| Formula | System | Method | Remark | Core-level C 1s binding energy (from the vacuum level of the adsorbate-free surface, calibrated to one measured line) [eV] |
|---|---|---|---|---|
| HfO2(-111) (monoclinic, clean surface) | C atom (in C2F3O2; bonded to 2 O and C) of reacted CF3COOH (split into C2F3O2 (on Hf) and H (on O)), coverage 0.76 per nm² | PBEsol ΔSCF on r2SCAN+rVV10 geometries | its lab check passed, but had no case like this; other products may be lower; less sure, as electrons probably drifted into a level that the hole pulls down | 294.06 |